vdW-DF-cx run on NASICON-type RbSn2P3O12, In(Sn) (site 2 of 2), 1 in 4 finished: total magnetization of the cell = 0.992 Bohr magnetons, largest atomic spin magnetic moment = 0.066 Bohr magnetons
DFT-PBE run on ordered Ge1.5Si1.5N4 in P-6, #174, B(Si), 1 in 6 (remark: doubtful: the moment doesn't fit the electron count, so bands are partly filled on this k-mesh) finished: total magnetization of the cell = 0.779 Bohr magnetons, largest atomic spin magnetic moment = 0.114 Bohr magnetons
DFT-PBEsol run on ordered AlSb0.25As0.75 in P-42m, #111, neutral Al(As) (site 2 of 2), under +1.5% of biaxial strain in the (001) plane, 64-atom cell (remark: doubtful: the moment doesn't fit the electron count, so bands are partly filled on this k-mesh) finished: total magnetization of the cell = 1.754 Bohr magnetons, largest atomic spin magnetic moment = 0.200 Bohr magnetons
DFT-PBEsol run on ordered Hf0.25Zr0.5Ti0.25O2 in I-4, #82, vanadium at the Ti position, 1 in 4 finished: total magnetization of the cell = 0.998 Bohr magnetons, largest atomic spin magnetic moment = 0.909 Bohr magnetons
rVV10 run on Mn1 Sb2 Se4 in P-1, #2, neutral Sb(i), 28-atom cell (remark: not the ground state) finished: total magnetization of the cell = 19 Bohr magnetons, largest atomic spin magnetic moment = 4.130 Bohr magnetons
DFT-PBEsol run on O5 Ta1 V1 in Pnma, #62, Ti(V), 1 in 4 (remark: doubtful) finished: total magnetization of the cell = 0.089 Bohr magnetons, largest atomic spin magnetic moment = 0.039 Bohr magnetons
DFT (LDA) run on Ge5SiN8 in I-4, O substituting for N (next to 2 Ge and 1 Si), 6.25% O (remark: doubtful: the cell isn't fully relaxed) finished: total magnetization of the cell = 0.925 Bohr magnetons, largest atomic spin magnetic moment = 0.279 Bohr magnetons
WC run on Bi2 O6 Pb1 Zr1 in R3, #146, neutral Pb(Bi) (site 2 of 2), 30-atom cell (remark: doubtful: the moment doesn't fit the electron count, so bands are partly filled on this k-mesh) finished: total magnetization of the cell = 0.875 Bohr magnetons, largest atomic spin magnetic moment = 0.184 Bohr magnetons
DFT-PBEsol run on ordered Al0.75Ga0.25P in P-43m, #215, neutral Va(P), 32-atom cell (remark: doubtful) finished: total magnetization of the cell = 0.000 Bohr magnetons, largest atomic spin magnetic moment = 0.000 Bohr magnetons
LAK run on In1 P2 S7 Tl1 in C2, #5, Ge(P), 25% Ge finished: total magnetization of the cell = 1 Bohr magnetons, largest atomic spin magnetic moment = 0.326 Bohr magnetons
DFT-PBE run on Cd5 S5 Se1 Zn1 in P3m1, #156, In(Cd) (site 2 of 5), 1 in 20 (remark: doubtful: the moment doesn't fit the electron count, so bands are partly filled on this k-mesh) finished: total magnetization of the cell = 0.770 Bohr magnetons, largest atomic spin magnetic moment = 0.080 Bohr magnetons
revPBE run on rhombohedral tetraaluminium tricarbide in R-3m, #166, neutral Va(Al) (site 2 of 2), 28-atom cell (remark: doubtful) finished: total magnetization of the cell = 0.299 Bohr magnetons, largest atomic spin magnetic moment = 0.066 Bohr magnetons
PBE+D3(BJ) run on ordered LiCl0.5Br0.5 in P4/mmm, #123, neutral H(i), 32-atom cell finished: total magnetization of the cell = 1 Bohr magnetons, largest atomic spin magnetic moment = 0.314 Bohr magnetons
DFT (r2SCAN) run on Na1 Sb1 Sn1 in P63mc, #186, Se(Sb), 1 in 8 (remark: doubtful) finished: total magnetization of the cell = 0.111 Bohr magnetons, largest atomic spin magnetic moment = 0.012 Bohr magnetons
PBE+D3(BJ) run on ordered YBiSe1.5Te1.5 in P1, #1, Cl(Se) (site 1 of 3), 1 in 9 (remark: doubtful) finished: total magnetization of the cell = 0.333 Bohr magnetons, largest atomic spin magnetic moment = 0.036 Bohr magnetons
DFT (r2SCAN) run on HgMgSe2 in P3m1, Au substituting for Mg, 1 in 9 (remark: doubtful: the moment doesn't fit the electron count, so bands are partly filled on this k-mesh) finished: total magnetization of the cell = 0.503 Bohr magnetons, largest atomic spin magnetic moment = 0.118 Bohr magnetons
RPBE run on Ni in Fm-3m, In substituting for Ni, 12.5% In (remark: doubtful) finished: total magnetization of the cell = 3.255 Bohr magnetons
DFT (r2SCAN) run on Al1 B1 N2 in R3m, #160, Ge(Al), 1 in 7 (remark: doubtful) finished: total magnetization of the cell = 0.156 Bohr magnetons, largest atomic spin magnetic moment = 0.008 Bohr magnetons
DFT-PBE run on Al1 Nb1 O6 Pb2 in Pmm2, #25, N(O) (site 4 of 5), 16.7% N finished: total magnetization of the cell = 0.960 Bohr magnetons, largest atomic spin magnetic moment = 0.458 Bohr magnetons
DFT-PBE run on MgZn2S3 in R3m, Ga substituting for Zn (site 1 of 2), 1 in 8 (remark: doubtful: the moment doesn't fit the electron count, so bands are partly filled on this k-mesh) finished: total magnetization of the cell = 0.629 Bohr magnetons, largest atomic spin magnetic moment = 0.272 Bohr magnetons
DFT-PBE run on Bi3AlO6 in R3, Sn substituting for Bi (site 3 of 3), 1 in 9 finished: total magnetization of the cell = 0.998 Bohr magnetons, largest atomic spin magnetic moment = 0.274 Bohr magnetons
AM05 run on Mo1 S1 Te1 in P-3m1, #164, neutral Va(S), under +3% of biaxial strain in the (0001) plane (on the ordered crystal's own axes), 24-atom cell (remark: doubtful) finished: total magnetization of the cell = 0.124 Bohr magnetons, largest atomic spin magnetic moment = 0.041 Bohr magnetons
DFT-PBE run on spinel MgY2Se4, Hf(Y), 25% Hf (remark: doubtful) finished: total magnetization of the cell = 0.375 Bohr magnetons, largest atomic spin magnetic moment = 0.150 Bohr magnetons
revTPSS run on alpha-trisilicon tetranitride in P31c, #159, C(N) (site 2 of 4), 1 in 16 (remark: doubtful) finished: total magnetization of the cell = 0.996 Bohr magnetons